First-principles data

r2SCAN meta-GGA gives orthorhombic Al<sub>3</sub>PAsSb (C222, orthorhombic) (-2% [010] uniaxial strain) a ΔE vs. the undeformed cell of 2.207 meV atom⁻¹ and a uniaxial tensile stress (negative in compression) of -1.430 GPa.